1. ErBi2O4I [P4/mmm]: the Bethe-Salpeter equation for an X-ray absorption spectrum (on r²SCAN's bands) cross-section at the first peak of the O K edge by the Bethe-Salpeter equation 2.21 Mb
2. rhombohedral Y$_3$ScO$_6$ [R$\bar{3}$, no. 148]: the Bethe-Salpeter equation for an X-ray absorption spectrum (on r²SCAN's bands) (remark: at one of O's 2 sites) cross-section at the first peak of the O K edge by the Bethe-Salpeter equation 2.29 Mb
3. orthorhombic PdP$_2$O$_6$ [Pmna, no. 53]: the Bethe-Salpeter equation for an X-ray absorption spectrum (on r²SCAN's bands) (remark: at one of O's 2 sites) cross-section at the first peak of the O K edge by the Bethe-Salpeter equation 1.01 Mb
4. triclinic potassium dimolybdate [P$\bar{1}$, no. 2]: the Bethe-Salpeter equation for an X-ray absorption spectrum (on r²SCAN's bands) (remark: at one of O's 7 sites) cross-section at the first peak of the O K edge by the Bethe-Salpeter equation 2.42 Mb